{"formula": "amorphous InGaZnO4 (cooled at 270 K/ps)", "case": "O atom (neighbours Ga at 1.84 Å (which has 4 O), Zn at 1.94 Å (4 O), In at 2.06 Å (5 O); 2.64 Å from the defect) at an O vacancy holding one H (charge +1; as H on metal; the missing O was bonded to 1 In and 3 Zn; nearest metals Zn at 1.9 Å, Zn at 1.9 Å, Zn at 2.3 Å, In at 2.4 Å and Ga at 3.6 Å)", "xc": "r2SCAN", "remark": "such values missed their lab check; a learned potential made the glass", "quadrupole coupling C_Q of ¹⁷O [MHz]": 6.49, "field-gradient asymmetry η": 0.41}
{"formula": "a-InGaZnO (In:Ga:Zn = 2:2:1)", "case": "O atom (bonded to 2 In and 2 Ga at 1.95 to 2.29 Å), pristine, quenched model 7", "xc": "r2SCAN", "remark": "such values missed their lab check; a learned potential made the glass", "quadrupole coupling C_Q of ¹⁷O [MHz]": 3.59, "field-gradient asymmetry η": 0.41}